First-principles data

At the PBEsol level, silicon as a solute on the (0001) face of ruthenium metal in No. 194 (Si adatom bound to the close-packed B-type step ({111}-like microfacet), one atom per 8.1 Å of step, unreconstructed stepped (011̄9) surface, alternating A- and B-type steps, average terrace width 10.5 Å) shows a height relative to the unrelaxed step edge of -0.30 Å, a lateral position relative to the bulk-terminated step edge (lower-terrace side positive) of 2.11 Å and a closest Si-Ru contact of 2.36 Å.
At the PBEsol level, atomic hydrogen adsorbed on the (111) surface of copper in No. 225 (unreconstructed, with the B step (close-packed, with a triangular microfacet), on the vicinal (332) surface with terraces 11.7 Å wide, one H per 7.6 Å of step, with H at the step, bonded to 2 Cu of the step's foot, 1 Cu of the terrace and 1 Cu of the step's edge) shows a height relative to the unrelaxed step edge of -0.99 Å, a lateral position relative to the bulk-terminated step edge (lower-terrace side positive) of 1.51 Å and a closest H-Cu contact of 1.80 Å.
According to PBEsol, adsorbed atomic S on the (111) surface of Ag in Fm-3m (unreconstructed, with the A step (close-packed, with a square microfacet), on the vicinal (557) surface with terraces 14.1 Å wide, one S per 8.6 Å of step, with S at the step, in an fcc hollow, bonded to 1 Ag of the step's edge and 2 Ag of the terrace) has a height relative to the unrelaxed step edge of 1.62 Å, a lateral position relative to the bulk-terminated step edge (lower-terrace side positive) of -1.48 Å and a closest S-Ag contact of 2.39 Å.
At the PBEsol level, silver as a solute on the (111) face of platinum in No. 225 (surface: vicinal (332) (unreconstructed), step: B (close-packed, triangular microfacet), terrace width: 12.8 Å, line density: 1 Ag/8.3 Å of step, site: substitutional Ag_Pt in the step edge) shows a height relative to the unrelaxed step edge of 0.13 Å, a lateral position relative to the bulk-terminated step edge (lower-terrace side positive) of -0.09 Å and a closest Ag-Pt contact of 2.80 Å.
According to PBEsol, cadmium as a solute on the (111) face of palladium in No. 225 (Cd substituting for a surface-layer Pd atom at the foot of the close-packed B-type step (triangular microfacet) on unreconstructed vicinal (332), terrace width 12.7 Å, one Cd per 8.2 Å of step) has a height relative to the unrelaxed step edge of -2.08 Å, a lateral position relative to the bulk-terminated step edge (lower-terrace side positive) of 0.91 Å and a closest Cd-Pd contact of 2.72 Å.
According to PBEsol, tin as a solute on the (110) face of molybdenum in No. 229 ((5 4 1̄) vicinal slab, no reconstruction, steps ∥ [11̄1], terraces 11.5 Å across, 1 Sn/8.1 Å of step, Sn-for-Mo substitution in the surface layer at the step foot) has a height relative to the unrelaxed step edge of -1.68 Å, a lateral position relative to the bulk-terminated step edge (lower-terrace side positive) of 1.61 Å and a closest Sn-Mo contact of 2.73 Å.